Calculated properties

Si$_2$CGe(11$\bar{2}$0) surface (P3m1), thickness t = 3.4 Å | r2SCAN | ionization potential: 5.03 eV
AgAuI$_2$(11$\bar{2}$0) surface (R3m), thickness t = 4.6 Å | revPBE | ionization potential: 4.90 eV
GeTe (Ibam), nanosheet, 2-layer stack | HSE06 (remark: doubtful: the step to a band edge, which was taken from another method's bands, may not hold here) | ionization potential: 4.99 eV
ScHO$_2$ (Cmc2$_1$), nanosheet, 1L | r²SCAN+D3(BJ) | ionization potential: 5.42 eV
GaS (R3m), nanosheet, 4-layer stack | PBE0@PBE | ionization potential: 6.50 eV [measured: GaS (P63/mmc): ionisation energy = 6.5 eV]
Sb2Cl3I3 (P31m), sheet, 2 layers | rSCAN (remark: doubtful) | ionization potential: 7.22 eV
alpha-PbO2-type SnO2 (Pbcn), (001) surface, 10.5 Å film | r2SCAN | ionization potential: 7.54 eV [measured: SnO2 (P42/mnm): ionisation energy = 8.6 eV]
Ga$_2$Te$_3$(11$\bar{2}$0) surface (R$\bar{3}$m), thickness t = 8.1 Å | RPBE | ionization potential: 4.82 eV